DFT results

| Compound | Symmetry | System | Functional | MLIP ordering energy (MLIP-relaxed cells, no DFT relaxation) [meV atom⁻¹] |
|---|---|---|---|---|
| BeAl4 | I4/m | - | a learned potential, in random cells that it relaxed and DFT didn't | -2 |
| Mg6Cd2SeS7 | P3m1 | pair: Cd Mg | a learned potential, in random cells that it relaxed and DFT didn't | 12 |
| In2PS | P4/mmm | pair: P S | a learned potential, in random cells that it relaxed and DFT didn't | 1 |
| Ru4MoNb3Li3Ge4 | R3m, #160 | pair: Mo Nb | a learned potential, in random cells that it relaxed and DFT didn't | -2 |
| SnTi16Pb14BaO48 | P4mm, #99 | pair: Pb Sn | a learned potential, in random cells that it relaxed and DFT didn't | 0.0 |
| ReTaSi4 | P4/mmm, #123 | pair: Re Ta | a learned potential, in random cells that it relaxed and DFT didn't | -8 |
| Nb3Ta10TiC7 | P3, #143 | pair: Nb Ta | a learned potential, in random cells that it relaxed and DFT didn't | 1 |
| Al4AgY3Ba4O15 | P3m1, #156 | pair: Ba Y | a learned potential, in random cells that it relaxed and DFT didn't | 107 |
| SnAl4Ga2LiAs7 | R3m, #160 | pair: Al Ga | a learned potential, in random cells that it relaxed and DFT didn't | 4 |
| Ni2CoFe | P4/mmm, #123 | pair: Co Ni | a learned potential, in random cells that it relaxed and DFT didn't | 2 |
| ScLu2LaBa3O9 | R3, #146 | pair: Lu Sc | a learned potential, in random cells that it relaxed and DFT didn't | 0.0 |
| ZnCdTeS | P3m1, #156 | pair: Cd Zn | a learned potential, in random cells that it relaxed and DFT didn't | 38 |